HSE06 gives the (001) surface of Cu2BaSe2 [Pnma, no. 62] (film thickness 5.3 Å) (remark: doubtful: it includes the strain energy of another functional's geometry) a surface energy of 0.63 J m⁻².
r2SCAN predicts that the (10-10) surface of SnRh3 [P6_3/mmc, no. 194] (film thickness 4.8 Å) has a surface energy of 1.51 J m⁻².
HSE06 gives the (100) surface of ordered In0.8Ga0.2P [I-4m2, no. 119] (film thickness 6.1 Å) a surface energy of 0.75 J m⁻².
PET-MAD-S 1.6 (machine-learned potential) gives the (010) surface of GaPtSc [Pnma, no. 62] (film thickness 6.5 Å) a surface energy of 1.73 J m⁻².
MACE-MPA-0 (machine-learned potential) predicts that the (001) surface of Hf2Zr2C3 [P-1] (5.6 Å film) has a surface energy of 1.82 J m⁻².
vdW-DF3-opt1 predicts that the (001) surface of BaSiSe3 [C2/m, no. 12] (film thickness 5.3 Å) (remark: doubtful: it includes the strain energy of another functional's geometry) has a surface energy of 0.25 J m⁻².
HSE06 predicts that the (100) surface of Zn2Ni5As [I4/mmm, no. 139] (film thickness 3.6 Å) (remark: doubtful: it includes the strain energy of another functional's geometry) has a surface energy of 1.61 J m⁻².
HISS+SOC predicts that the (001) surface of ZnAu [P2_13, no. 198] (film thickness 10.0 Å) (remark: doubtful: it includes the strain energy of another functional's geometry) has a surface energy of 0.99 J m⁻².
HISS gives the (11-20) surface of RhMgRbCl6 [P312, no. 149] (film thickness 12.5 Å) (remark: doubtful: it includes the strain energy of another functional's geometry) a surface energy of 0.35 J m⁻².
r2SCAN predicts that the (111) surface of Ir3W [Pm-3m, no. 221] (film thickness 6.7 Å) has a surface energy of 2.58 J m⁻².
EAM (force field) gives the (110) surface of PtTa [P4/mmm, no. 123] (film thickness 13.8 Å) a surface energy of 1.99 J m⁻².
HSE06 predicts that the (100) surface of MoTa7 [I4/mmm, no. 139] (film thickness 6.9 Å) (remark: doubtful: it includes the strain energy of another functional's geometry) has a surface energy of 2.70 J m⁻².
LDA predicts that the (100) surface of SnMgSr [Pnma, no. 62] (film thickness 16.2 Å) (remark: doubtful: it includes the strain energy of another functional's geometry) has a surface energy of 1.02 J m⁻².
r2SCAN gives the (110) surface of InHf2B2 [Cmmm, no. 65] (film thickness 9.1 Å) a surface energy of 2.26 J m⁻².
HSE12s gives the (110) surface of Zn5Pd4Zr [P4/mmm, no. 123] (film thickness 8.7 Å) (remark: doubtful: it includes the strain energy of another functional's geometry) a surface energy of 1.31 J m⁻².
PET-OMat-S (machine-learned potential) predicts that the (100) surface of Zn3Ni2Hf2 [C2/m, no. 12] (film thickness 4.1 Å) has a surface energy of 1.76 J m⁻².
PET-OMAD-S (machine-learned potential) predicts that the (11-20) surface of GaZnAsS [R3m, no. 160] (film thickness 9.8 Å) has a surface energy of 0.55 J m⁻².
PBEsol predicts that the (001) surface of Ni2Pt [I4_1/amd, no. 141] (film thickness 11.0 Å) has a surface energy of 2.26 J m⁻².
PET-MAD-S 1.6 (machine-learned potential) gives the (10-10) surface of Sc2SiTe [R-3m, no. 166] (film thickness 3.4 Å) a surface energy of 1.29 J m⁻².
HSE06 predicts that the (11-20) surface of ScMgS2 [R-3m, no. 166] (film thickness 10.8 Å) (remark: doubtful: it includes the strain energy of another functional's geometry) has a surface energy of 1.01 J m⁻².
r2SCAN+rVV10 gives the (001) surface of Cu5Pt4Co [P-1, no. 2] (film thickness 11.3 Å) a surface energy of 2.30 J m⁻².
SCAN+rVV10 gives the (001) surface of InBa2Te4 [P2_1/m, no. 11] (film thickness 9.3 Å) (remark: doubtful: it includes the strain energy of another functional's geometry) a surface energy of 0.36 J m⁻².
LDA predicts that the (100) surface of HgS [Pmn21] (3.8 Å film) (remark: doubtful: it includes the strain energy of another functional's geometry) has a surface energy of 0.16 J m⁻².
HSE06 predicts that the (010) surface of Co3Si [Cmcm, no. 63] (film thickness 11.0 Å) (remark: doubtful: it includes the strain energy of another functional's geometry) has a surface energy of 0.85 J m⁻².
PBEsol predicts that the (101) surface of NbPd [P4/mmm] (6.9 Å film) has a surface energy of 2.23 J m⁻².
r2SCAN+D3(BJ)-ATM gives the (110) surface of β-barium fluorozirconate (film thickness 15.8 Å) a surface energy of 0.46 J m⁻².
PBEsol predicts that the (001) surface of Ni5Pt6Mo [Immm, no. 71] (film thickness 17.1 Å) has a surface energy of 2.36 J m⁻².
r2SCAN gives the (010) surface of TiAl5 [C2/m] (4.3 Å film) a surface energy of 0.98 J m⁻².
r2SCAN predicts that the (100) surface of CuCs2BrCl6 [I4/mmm, no. 139] (film thickness 7.5 Å) has a surface energy of 0.12 J m⁻².
PET-OMat-S (machine-learned potential) gives the (11-20) surface of Sc3La2 [R-3m, no. 166] (film thickness 5.1 Å) a surface energy of 0.94 J m⁻².
vdW-DF-C09 predicts that the (010) surface of Pd3MgP [P2_1/m, no. 11] (film thickness 7.8 Å) (remark: doubtful: it includes the strain energy of another functional's geometry) has a surface energy of 1.47 J m⁻².
r2SCAN+SOC predicts that the (11-20) surface of ordered Mg0.4Hg0.2Zn0.4Se [R3m, no. 160] (film thickness 8.3 Å) (remark: doubtful: it includes the strain energy of another functional's geometry) has a surface energy of 0.38 J m⁻².